## Au6Ba5 (#65), neutral barium vacancy, Ba-rich conditions
r²SCAN results
formation energy: 1.92 eV